{"compound": "tetragonal Ag1 Sn1 Te2", "space_group": "I4₁/amd, No. 141", "method": "DFT-r2SCAN", "centroid of the occupied silver d states [eV]": -4.11}